Calculated properties

At the G0W0 with the Wannier-Mott model (from r2SCAN) level, orthorhombic CdSiN₂ [Pna2₁] (remark: with the binding by the Wannier-Mott model) shows an energy of the lowest direct exciton by G0W0 and the Bethe-Salpeter equation of 3.52 eV.